At the r2SCAN+rVV10 level, U2LiNa3Se6 (space group C2/m, monoclinic) shows a lithium electric field gradient (Vzz) of 0.02 ×10²¹ V/m². According to r²SCAN, SnRhCa2Ge (space group C2/m, monoclinic) has an interband part of Im ε(ω) at a photon energy of 3 eV of 9.9 and an interband part of Im ε(ω) at a photon energy of 5 eV of 6.5. At the r²SCAN level, Rh3Ni3Hf2 (space group Pmmm, orthorhombic) shows an elastic constant C11 of 318 GPa, an elastic constant C12 of 145 GPa, an elastic constant C13 of 177 GPa, an elastic constant C22 of 305 GPa, an elastic constant C23 of 163 GPa and an elastic constant C33 of 317 GPa. At the r2SCAN+rVV10 level, C19H15BINO2 (space group P-1, triclinic) shows a boron electric field gradient (Vzz) of 3.02 ×10²¹ V/m², an asymmetry parameter of the electric field gradient at B of 0.30, an absolute value of the nuclear quadrupole coupling constant of boron of 2.96 MHz, a highest B NQR frequency of 1.50 MHz, a nitrogen electric field gradient (Vzz) of -7.18 ×10²¹ V/m² and an asymmetry parameter of the electric field gradient at N of 0.04. At the r²SCAN level, AlZn2La5 (space group I4/mcm, tetragonal) shows an average La Bader charge of 0.86 e, an average Zn Bader charge of -1.34 e and an average Al Bader charge of -1.62 e. At the r²SCAN level, BaAuGa11 (space group C2/m) shows a Fermi-level DOS including spin-orbit effects of 0.34 per eV per atom. According to r²SCAN, IrCoS4 (space group P2_1/c, monoclinic) (remark: metallic, and in good metals electrons carry most of the heat) has a B/G ratio of 1.41, a longitudinal elastic wave velocity (vl) of 6.16 km s⁻¹, a shear wave velocity of 3.72 km s⁻¹, a vm of 4.12 km s⁻¹, a θD of 497 K and a lower limit of lattice thermal conductivity of 1.2 W/(m·K). At the r²SCAN level, IrFe (space group Pm-3m, cubic) shows a bulk modulus of 256 GPa. According to r2SCAN+rVV10, RbLiPdCl6 (space group P312) has a mean atoms-in-molecules (AIM) basin volume for Rb of 28.4 Å³, a mean atoms-in-molecules (AIM) basin volume for Li of 3.5 Å³, a mean atoms-in-molecules (AIM) basin volume for Pd of 12.6 Å³ and a mean atoms-in-molecules (AIM) basin volume for Cl of 30.3 Å³. According to r²SCAN, Ni10YCa (space group Pmmm, orthorhombic) has a magnetisation μ0M of 0.32 T and a DOS spin polarization at EF of -60 %. At the r²SCAN level, AgRhMg5 (space group P4/mmm, tetragonal) shows a calculated band-gap energy of 0.00 eV. According to r²SCAN, AlCuPtNi (space group F-43m, cubic) (remark: elastically unstable) has a theoretical density of 11.3 g/cm³.